DFT results

Q: What does PET-MAD-S 1.6 (machine-learned potential) give for Cd4ZnSe2S3 (space group C2)?
A: The transverse speed of sound in a polycrystal is 1.890 km/s and the elastic Debye temperature is 215.6 K.

Task: estimate the hybrid DFT (HSE06) result for CuCo (space group P3m1) (remark: doubtful: the cell isn't fully relaxed).
Answer: density of states within about 0.4 eV of the Fermi level 0.347 states/eV per atom, spin polarisation near the Fermi level -33.81 % and largest spin moment on one atom 2.163 μB

Q: What does vdW-DF-cx give for RhRuNbSc (space group F-43m)?
A: The calculated band gap is 0.00 eV.

Q: What does hybrid DFT (HSE06) give for Sn_Sb (site 2 of 3) in Al6AsSb5 (space group C2) (1/20 substitution) (remark: doubtful: it includes the strain energy of another functional's geometry)?
A: The substitution energy is 1.66 eV.